Simulation summary

[r²SCAN] silicon (#227), interstitial La at the 30° Shockley partial, Burgers vector 1/6⟨112⟩, line along ⟨110⟩, glide plane (111), core structure: glide set, with its core atoms paired along the line, one defect per 15.4 Å of line: nearest-neighbor distance of La in bulk, q = +1 = 2.91 angstrom, Lowdin charge of La, bulk defect in charge state +1 = 0.60 e